{"compound": "Ca(OH)Cl·5H2O", "space_group": "C2", "method": "r²SCAN", "net spin moment [μB/atom]": 0.00}
{"compound": "Y6Co2In", "space_group": "Immm", "method": "r²SCAN", "net spin moment [μB/atom]": 0.04}
{"compound": "KGdPt5Cd2", "space_group": "R-3m", "method": "r²SCAN", "net spin moment [μB/atom]": 0.80}
{"compound": "InVF3", "space_group": "P63mc", "method": "r²SCAN+U", "net spin moment [μB/atom]": 0.00}
{"compound": "CsIr2P2", "space_group": "I4/mmm", "method": "GGA-PBEsol", "net spin moment [μB/atom]": 0.00}
{"compound": "Na2Fe3O6", "space_group": "P-1", "method": "r²SCAN", "net spin moment [μB/atom]": 0.00}
{"compound": "Au2TiAl", "space_group": "Fm-3m", "method": "r²SCAN", "net spin moment [μB/atom]": 0.00}
{"compound": "K2SiP2", "space_group": "Ibam", "method": "GGA-PBE", "net spin moment [μB/atom]": 0.00}